Computed values

GGA-PBE predicts that MnZn(110) in Pm-3m (17.0 Å film) (remark: not the ground state) has a vacuum work function of 4.61 eV.
GGA-PBEsol predicts that 3C-Ag(001) (4.1 Å film) has a vacuum work function of 4.58 eV. When it is measured, the work function is 4.64 eV (fcc, single crystal, (001) face).
GGA-PBEsol gives epsilon-TaN(10-11) in P-62m (9.7 Å film) a vacuum work function of 4.11 eV. In the lab, TaN (phase not stated) shows a work function of 4.3 eV (film, approximate, gate metal).
GGA-PBEsol predicts that theta-Al2Cu(101) in I4/mcm (3.8 Å film) has a vacuum work function of 4.54 eV.
GGA-PBE gives TiTaO4(100) in I-4m2 (3.9 Å film) a vacuum work function of 3.89 eV.
rev-vdW-DF2 predicts that a two-dimensional crystal of Ni2SbTe2 in P6_3/mmc (3 layers) has a vacuum work function of 4.89 eV.
GGA-PBE gives Mo2CoS4(100) in C2/m (16.6 Å film) a vacuum work function of 3.79 eV.
DFT-LDA predicts that HfGa2-type TiAl2(001) (6.0 Å film) has a vacuum work function of 4.47 eV.
GGA-PBEsol predicts that W2MoSi6(100) in C2/m (15.6 Å film) has a vacuum work function of 4.52 eV.
TPSS gives the (001) surface of RuIn3 in P42/mnm (10.8 Å film) a vacuum work function of 4.15 eV.
GGA-PBEsol predicts that a two-dimensional crystal of MoReS4 has a vacuum work function of 4.50 eV.
DFT-LDA predicts that FeNiB2(010) in Pmn2_1 (10.4 Å film) (remark: doubtful) has a vacuum work function of 4.66 eV.
GGA-PBEsol predicts that a film, in (110) orientation, of Cu (about 11 Å thick, with Sb for the outermost Cu) has a vacuum work function of 4.04 eV.
GGA-PBE predicts that W3Mo(010) in Immm (4.5 Å film) has a vacuum work function of 4.32 eV.
DFT-LDA predicts that TiMoSi2(010) in P-6m2 (5.8 Å film) has a vacuum work function of 4.02 eV.
GGA-PBEsol gives Cr2AsSb(100) in Pmn2_1 (3.6 Å film) a vacuum work function of 4.94 eV.
WC predicts that a film, in (111) orientation, of Ag3Zn (about 9 Å thick, with Pt for the outermost Ag) has a vacuum work function of 5.36 eV.
GGA-PBEsol predicts that Pd2GeSi(100) in Pmn2_1 (5.2 Å film) has a vacuum work function of 4.61 eV.
DFT-LDA gives TaNbN2(11-20) in P-6m2 (8.8 Å film) a vacuum work function of 4.51 eV.
r²SCAN predicts that rock-salt LaTe(110) in Fm-3m (11.3 Å film) has a vacuum work function of 2.69 eV.
GGA-PBE gives Ti2GeSi3(100) in C2 (6.3 Å film) a vacuum work function of 4.22 eV.
GGA-PBEsol predicts that Ni2SbAs(11-20) in P-6m2 (5.6 Å film) has a vacuum work function of 4.73 eV.
RPBE predicts that rock-salt HfN(001) (18.2 Å film) has a vacuum work function of 1.81 eV. As measured, HfN (Fm-3m) has a work function of 3.7 eV.
DFT-LDA predicts that Ti2Mo2CN(100) in I-4m2 (4.2 Å film) has a vacuum work function of 3.85 eV.
optB88-vdW predicts that the (100) surface of SrPd2Ge2 in I4/mmm (8.7 Å film) has a vacuum work function of 3.62 eV.
GGA-PBEsol predicts that the (11-20) surface of Zr2AlC MAX phase in P63/mmc (6.5 Å film) has a vacuum work function of 3.00 eV.
vdW-DF2 gives TiVO4(010) in Cmmm (13.2 Å film) a vacuum work function of 5.81 eV.
WC gives a film, in (110) orientation, of HgS (about 12 Å thick, with Te for the outermost S) a vacuum work function of 4.20 eV.
r2SCAN+D3(BJ)-ATM gives rhombohedral Bi(11-20) (13.8 Å film) a vacuum work function of 4.12 eV. In experiments on Bi (rhombohedral, R-3m), the work function is 4.34 eV.
DFT-LDA gives the (110) surface of CoFe in Pm-3m (9.9 Å film) a vacuum work function of 4.90 eV.
PBE+D3(BJ) predicts that a two-dimensional crystal of MoReS2Se2 in Cm (2 layers) (remark: doubtful) has a vacuum work function of 4.50 eV.
r²SCAN predicts that Ni3Sn(100) in Pmmn (8.4 Å film) has a vacuum work function of 4.80 eV.